ordered TiGa₀.₅Al₀.₅(110) surface (space group Pmmm), 9.3 Å film | r2SCAN | average DOS within approximately ±0.2 eV of the Fermi level: 0.981 states/eV per atom
ordered Pt₃Si₀.₅Ge₁.₅ (space group C2/m) | PET-OMat-S (machine-learned potential) | VRH shear modulus G: 54.29 GPa | E_Hill: 147.3 GPa | highest Γ-point phonon frequency of the simulation cell: 258.8 cm^-1 | excess enthalpy over a mechanical mixture of Cmcm Pt₃Ge₂ and Cmcm Pt₃Si₂: 11.70 meV per atom | ν (Hill average): 0.357 | isotropic aggregate VP: 4.101 km/s
nickel dibromide (space group R3̄m), two-dimensional (2D) nanosheet, 1 layer | LDA | ionisation energy: 6.0 eV
GaAl₄P₄As(112̄0) surface (space group R3m), 3.9 Å film | r2SCAN | ionisation energy: 6.2 eV